Calculated properties

formula, symmetry, case, functional, result
BaWFeP2, "I-4m2, No. 119", -, vdW-DF2, atomic volume 21.5 Å^3/atom
Fe7Co2 (10-10), "P-3m1, No. 164", 6.9 Å film, HSE06 hybrid DFT, mean density of states in a window of roughly ±0.2 eV centred on E_F 0.199 states/eV per atom; spin polarisation in the vicinity of the Fermi level 3.36 %; maximum site-projected spin moment 3.266 Bohr magnetons
Ta5Nb3C2N2, "P3m1, No. 156", "neutral missing C atom (site 2 of 2), 48-atom cell, from the pure elements", GGA-PBEsol, defect formation enthalpy ΔH_f 3.02 eV
In15FeP16, "I-43m, No. 217", -, r2SCAN meta-GGA, maximum site-projected spin moment 3.602 Bohr magnetons
ordered W0.25Mo0.75 (110), "Fm-3m, No. 225", 6.7 Å film, MACE-MPA-0 (machine-learned potential), E_surf 2.95 J/m2
CoNi3Cu4, "P4mm, No. 99", "neutral missing Co atom, 32-atom cell", PBEsol+DMFT, largest paramagnetic-state d-shell local moment at long times 1.325 Bohr magnetons; instantaneous d-shell moment (maximum over sites) 1.739 Bohr magnetons
Mg2Sc3Hf, P4/mmm, -, r2SCAN meta-GGA, mean density of states in a window of roughly ±0.4 eV centred on E_F 0.981 states/eV per atom
Ti2Ir2In, "P4/mbm, No. 127", "neutral missing Ti atom, 30-atom cell", GGA-PBEsol, mean density of states in a window of roughly ±0.4 eV centred on E_F 0.708 states/eV per atom